Computed values

| Compound | Space group | System | Functional | Remark | Result |
|---|---|---|---|---|---|
| HfZrO4 | P-1 | Ag on Zr's site, an ordered alloy | DFT-r2SCAN | the spin is unsure | number of unpaired electrons (q = +1) 0.0; number of unpaired electrons (q = -1) 0.0; number of unpaired electrons (q = -2) 1; number of unpaired electrons (q = -3) 0.0; on-site magnetic moment of Ag in the -2 charge state, integrated over the PAW sphere 0.47 Bohr magnetons |
| InAl7N8 (indium aluminum nitride) | Cm, No. 8 | vanadium dopant on an indium site, atomically ordered alloy | DFT-r2SCAN | - | number of unpaired electrons (q = +2) 0.0; number of unpaired electrons (q = +1) 1; number of unpaired electrons (q = 0) 2; on-site magnetic moment of V in the +1 charge state, integrated over the PAW sphere 0.96 Bohr magnetons; on-site magnetic moment of V in the 0 charge state, integrated over the PAW sphere 1.80 Bohr magnetons |
| argutite (GeO2) | - | interstitial cobalt atom (Co_i) | DFT-r2SCAN | a lower state may be missing | number of unpaired electrons (q = +3) 0.0; number of unpaired electrons (q = +2) 1; number of unpaired electrons (q = +1) 2; on-site magnetic moment of Co in the +2 charge state, integrated over the PAW sphere 0.93 Bohr magnetons; on-site magnetic moment of Co in the +1 charge state, integrated over the PAW sphere 1.89 Bohr magnetons |
| Ga3AlP4 (gallium aluminum phosphide) | P-43m, No. 215 | antimony dopant on an aluminum site (SbAl), atomically ordered alloy | DFT-r2SCAN | - | number of unpaired electrons (q = +2) 0.0; number of unpaired electrons (q = +1) 1; number of unpaired electrons (q = 0) 0.0; on-site magnetic moment of Sb in the +1 charge state, integrated over the PAW sphere 0.09 Bohr magnetons |